optB88-vdW gives the Rh_{Co} defect in orthorhombic ScCoSn4 intermetallic in Fmmm (1/4 substitution) (remark: doubtful: it includes the strain energy of another functional's geometry) a ΔE_sub of -1.05 eV.

r²SCAN predicts that the Pb_{Sn} defect (site 1 of 7) in monoclinic ordered Sn0.4375Ge0.375Si0.1875 in Pm (1/14 substitution) has a ΔE_sub of 0.49 eV.